Simulation summary

a-SiO2 with an OH site density of 4.1 sites/nm², reaction O-H* + ZrCl4 → O-ZrCl3* + HCl at a full inhibitor layer of (dimethylamino)trimethylsilane (bound by SiMe3(NMe2) + H* → SiC3H9* + C2H7N; 2.8 per nm²), less one molecule per cell,, surface cell area 1.45 nm², p = 10 Pa by transition-state theory on r²SCAN+rVV10 (remark: not checked against measurements; one patch of a glass that a learned potential made; the slab has a lower form; with estimated vibrations) -> Arrhenius activation energy of the reaction from the adsorbed state (250 °C) 0.68 eV, log10 of the prefactor of the reaction from the adsorbed state in s⁻¹ (250 °C) 13.1, log10 of the rate constant of the reaction from the adsorbed state in s⁻¹ (250 °C) 6.5, log10 of the reverse rate constant in s⁻¹ (250 °C) 10.8, Arrhenius activation energy of desorption of the gaseous product (250 °C) 0.43 eV, log10 of the prefactor of desorption of the gaseous product in s⁻¹ (250 °C) 15.6